At the r2SCAN meta-GGA level, the (101) surface plane of tetragonal V$_{4}$Ru$_{4}$Ir$_{5}$ [No. 87] (10.5 Å film) shows a WF of 4.58 eV.
At the MACE-MPA-0 (machine-learned potential) level, tetragonal BaCaGa [No. 129] (remark: without LO-TO splitting) shows a highest Γ-point phonon frequency of 175 cm⁻¹.